When a neutral Ti-on-Nb antisite in Ti2NbAl3 in Cmmm (36-atom cell) is calculated with rev-vdW-DF2, the density of states within about 0.4 eV of the Fermi level is 0.743 states/eV per atom.